Computed values

Formula; System; Theory; Remark; (+5/+4) charge transition level above the a-InGa3Zn2O8 VBM [eV]
O-site N with added H close to the a-Al2O3/a-InGa3Zn2O8 interface; 0.2 Å into the a-InGa3Zn2O8 from interface 1; r²SCAN; "one site in one model; a metastable level in HSE06; the glass itself may hold the carrier; the passivant doesn't stay bonded at the defect; includes a wider rearrangement of the stack; an unsure charge correction; the same calculation in HSE06 missed its lab check"; 0.59